First-principles data

Within r²SCAN+D4, B2PSb (space group R3m) (-3% uniaxial strain along [0001]) is found to have a volume per atom of 14.4 Å³/atom.